{"formula": "PtPd2Te6", "sg": "No. 164", "case": "sulfur at the tellurium position (site 2 of 3), 1 out of 24", "xc": "DFT-HSE06", "mean density of states in a window of roughly ±0.4 eV centred on EF [states/eV per atom]": 0.365}
{"formula": "Co3ZnC", "sg": "No. 166", "case": "indium at the zinc position, 1 out of 7", "xc": "DFT-r2SCAN", "remark": "doubtful: the cells may be in different spin or electronic states, so their differences needn't come from the stated change", "mean density of states in a window of roughly ±0.4 eV centred on EF [states/eV per atom]": 0.695, "spin polarisation near the Fermi level [%]": -46.97, "net spin magnetic moment per cell [μB]": 25.13, "largest atomic spin magnetic moment [μB]": 1.437}